Calculated properties

Ga3In3SSe5 (Cm, #8)
functional: r2SCAN+D3(BJ)
conduction-band effective mass: 0.16 mₑ

thallium hexafluoroantimonate (C2/m, #12)
functional: HSE12s
remark: doubtful
conduction-band effective mass: 0.90 mₑ

H4PdRb2 (I4/mmm, #139)
functional: GGA-PBEsol
conduction-band effective mass: 0.83 mₑ

BeCl6SbTl (P3, #143), 2D sheet, number of layers: 2
functional: r²SCAN
conduction-band effective mass: 6.70 mₑ

indium sulfide (Cm, #8), 2D sheet, 1-layer-thick film
functional: TPSS
remark: doubtful
conduction-band effective mass: 0.40 mₑ

WSSe (Pm)
functional: rVV10
conduction-band effective mass: 0.55 mₑ

I2Se2Zr (C2/m, #12)
functional: LDA
conduction-band effective mass: 0.91 mₑ

MoSSe3W (Pm, #6), 2D sheet, 1-layer-thick film
functional: r2SCAN+D3(BJ)
conduction-band effective mass: 0.43 mₑ

HfO3Zn (R3c, #161)
functional: r²SCAN
conduction-band effective mass: 0.41 mₑ

Cs2AuP (Cmcm)
functional: r²SCAN
conduction-band effective mass: 0.41 mₑ

BaSr3Po4 (Pm-3m)
functional: PBEsol+D3
conduction-band effective mass: 0.27 mₑ

In2Sb4Te9 (Cm), sheet, 2 layers
functional: r2SCAN+D3(BJ)
remark: doubtful
conduction-band effective mass: 0.37 mₑ

ordered Al2Se0.5S2.5 (Cm, #8)
functional: LMBJ
conduction-band effective mass: 0.67 mₑ

Y2CI2 (P-3m1)
functional: optB88-vdW
conduction-band effective mass: 0.44 mₑ

PbSnSSe (R-3m)
functional: HISS
remark: doubtful
conduction-band effective mass: 0.12 mₑ

Ag2GeTe3 (Cmc21, #36)
functional: r²SCAN
remark: doubtful: the gap is so narrow that the bands may be inverted
conduction-band effective mass: 0.06 mₑ

PbCdSn2Se2S2 (C2/m)
functional: GGA-PBEsol
remark: doubtful: the gap is so narrow that the bands may be inverted
conduction-band effective mass: 0.17 mₑ

NiO2 (R-3m)
functional: HSE06+D3
conduction-band effective mass: 0.88 mₑ

Rb2LiIrH6 (P-3m1)
functional: HSE06
conduction-band effective mass: 0.98 mₑ

Al4AsCdP3S (Pm, #6)
functional: MS0
conduction-band effective mass: 0.35 mₑ

PbZnTe2 (P3m1)
functional: HISS+SOC
conduction-band effective mass: 0.11 mₑ

MoS4Te4W3 (Cm, #8)
functional: optB88-vdW
remark: doubtful
conduction-band effective mass: 1.70 mₑ

TiP2O6F2 (P-3m1), sheet, 1 layer
functional: HSE06+D3
conduction-band effective mass: 0.99 mₑ

Bi2Sb4Se4Te5 (Cm)
functional: r2SCAN+D3(BJ)
remark: doubtful: the gap is so narrow that the bands may be inverted
conduction-band effective mass: 0.22 mₑ

Na2PtS2 (Immm)
functional: GGA-PBEsol
remark: doubtful
conduction-band effective mass: 0.39 mₑ

WMoS3Se (C2/m)
functional: HSE06+D3(BJ)
conduction-band effective mass: 0.53 mₑ

AgCrO3F (C2/m), sheet, 2 layers
functional: rVV10
conduction-band effective mass: 2.95 mₑ

ordered Ga0.2Al0.8Sb (I-4m2, #119)
functional: TASK
conduction-band effective mass: 0.21 mₑ

In4AlP2Sb3 (Cm)
functional: EV93
conduction-band effective mass: 0.06 mₑ

K2S2Sc2SeTe (Cm, #8)
functional: r²SCAN
remark: doubtful
conduction-band effective mass: 0.75 mₑ

Sr3GeN3 (R-3)
functional: r²SCAN
conduction-band effective mass: 0.95 mₑ

CrPS3Te (C2/m, #12), 2D sheet, number of layers: 2
functional: r²SCAN
conduction-band effective mass: 0.42 mₑ